Computed values

β-indium monoselenide, beryllium on the selenium site, 1 out of 16 / r²SCAN+D3(BJ) (remark: doubtful) / substitution energy 4.4 eV
Y₂O₂BrI in P4mm, two-dimensional (2D) nanosheet, 1-layer slab / HSE12 (remark: doubtful) / E_vac − E_VBM 7.0 eV
Na₂HgBr₄ in Cmmm, neutral missing mercury atom, 28-atom simulation cell / AM05 / calculated largest gap near EF 2.035 eV / calculated occupied-unoccupied gap 0.000 eV
beta1-Cu₃Al, iron on the aluminum site, 1 out of 8 / PBEsol (remark: doubtful) / substitution energy 1.7 eV
SnGe₁₃ in Cm, neutral missing germanium atom (site 5 of 13), supercell size: 42 atoms, chemical potential limit: Ge-rich / PET-OMat-S (machine-learned potential) / energy of formation 2.4 eV
Zr₂Ir₂Al₃Ga in Cm / SevenNet-l3i5 (machine-learned potential) / V/N 17 A^3/atom
Co₂IrNi₃GeSi₅ in Pmm2 / MACE-MPA-0 (machine-learned potential) / bulk modulus B 174 GPa
Sc₃GaO in P6₃/mmc, indium on the gallium site, 1 out of 6 / r2SCAN / electronic DOS in a window of about ±0.4 eV centered on the Fermi energy 0.779 states/eV per atom
TiNb2Ru3 in P-3m1, (11-20) surface, 6.6 Å film / PBEsol / calculated E_gap 0.0 eV
ordered Zn₀.₂₅Cd₀.₇₅Te in P4̄3m / vdW-DF-C09 (remark: doubtful: it includes the strain energy of another functional's geometry) / formation energy -0.2 eV atom⁻¹
La2Ir3RhGe4 in P-4m2, neutral Ge vacancy (site 1 of 3), 30-atom cell / PBEsol / electronic DOS in a window of about ±0.4 eV centered on the Fermi energy 0.585 states/eV per atom
In₈As₂PSb₅ in Cm / HSEsol / calculated E_gap 0.0 eV
Ta₄SnC₂As in P6̄m2 / r2SCAN / electronic DOS in a window of about ±0.4 eV centered on the Fermi energy 0.374 states/eV per atom
GeSiCSn in Cm, Ga substituting for Si (site 3 of 3), 16.7% Ga / HSE06 / electronic DOS in a window of about ±0.4 eV centered on the Fermi energy 0.076 states/eV per atom
Hf3TiVN5 in R3m, neutral V-on-Ti antisite, 40-atom cell, from the pure elements / MACE-MPA-0 (machine-learned potential) / energy of formation 1.4 eV
Co₃PdNi₃(1 0 0) surface in I4mm, 3.8 Å thick layer / WC / workfunction 4.3 eV
Hf₂WSi₂(1 0 0) surface in P4/mbm, 13.2 Å thick layer / optPBE-vdW (remark: doubtful: it includes the strain energy of another functional's geometry) / surface energy σ 2.6 J m-2
zircon-type cerium(IV) silicate(1 0 0) surface, 10.5 Å thick layer / PBEsol / electron affinity (EA) 5.7 eV
YbMgSn in P31m, neutral missing tin atom (next to 3 Mg and 6 Yb), relative to the pure elements, supercell of 27 atoms / r2SCAN / energy of formation 3.2 eV
Zr₅Pb₃O in P6₃/mcm, fluorine on the oxygen site, 1 out of 4 / r2SCAN / substitution energy 1.1 eV
MnAl2Ge in Cmcm / LDA / magnetization M 0.0 Bohr magnetons per atom
Zr5NbC6 in C2/m, N substituting for C (site 2 of 2), 1 in 18 / HSE06 / electronic DOS in a window of about ±0.4 eV centered on the Fermi energy 0.174 states/eV per atom
Hf4ZnAlN2 in P-6m2, neutral N vacancy, 32-atom cell, from the pure elements / PET-OMat-S (machine-learned potential) / energy of formation 4.1 eV
Mg₂ZnCd₃Se₄Te₂ in Cm / r2SCAN / calculated E_gap 1.3 eV